Simulation summary

Compound  Symmetry  Case  Functional  Remark  Formation energy [eV atom⁻¹]  expt.
Hf2Zr2Nb2C3N3  Pm  -  DFT (PBE)  doubtful: it includes the strain energy of another functional's geometry  -1.24  -
InGa5P3SbAs2  Pm, #6  -  DFT (PBEsol)  -  -0.27  -
HfTaC2  P4/mmm, #123  -  PET-OMAD-S (machine-learned potential)  -  -0.89  -
Ge3Si3N8  Pm  -  MACE-MPA-0 (machine-learned potential)  -  -0.63  -
BiInSe3  R3m, #160  isolated sheet, 1L nanosheet  PBE+D3(BJ)  -  -0.38  -
ordered BiSbSe1.5Te1.5  Pm, #6  -  r2SCAN+rVV10  doubtful: it includes the strain energy of another functional's geometry  -0.25  -
ordered Ga0.8Al0.2Sb  Imm2, #44  -  DFT (PBE)  -  -0.16  -
Ti3AlCrN5  Cm, #8  -  DFT (PBEsol)  -  -1.50  -
Co3AlFe2  P-3m1, #164  -  PET-OMat-S (machine-learned potential)  -  -0.25  -
TaSiAs  P4/nmm, #129  -  DFT (PBEsol)  -  -0.59  -
TiTaRu4Al2  R-3m, #166  -  DFT (r2SCAN)  doubtful: it includes the strain energy of another functional's geometry  -0.84  -
anhydrite (CaSO4)  Cmcm  -  DFT (PBEsol)  -  -2.31  formation enthalpy = -1425.2 kJ/mol, or -2.4619 eV/atom (single crystal, 298 K)